compound; system; theory; remark; log10 of the relative uptake rate, Si3N4 vs. SiO2, at 150 °C; log10 of the relative uptake rate, Si3N4 vs. SiO2, at 250 °C; log10 of the relative uptake rate, Si3N4 vs. SiO2, at 350 °C
amorphous Si3N4 with NH2 and NH site densities of 4.3 and 4.3 nm⁻², respectively, vs. amorphous SiO2 with an OH site density of 4.1 nm⁻²; "initial uptake of HfCl4 after the inhibitor bis(dimethylamino)dimethylsilane (100 Pa; a layer with a one-molecule gap in each cell wherever it stays), precursor partial pressure 10 Pa"; transition-state theory on r2SCAN+rVV10 (no better than guessing on published processes); "this method missed its lab check on sticking probabilities; first steps on ideal surfaces, not a film's selectivity; one patch of a glass that a learned potential made; the slab has a lower form; this approach missed its lab check on selectivity; uptake on Si3N4 may be too high; uptake on SiO2 may be too high"; 0.1; 0.5; 1.1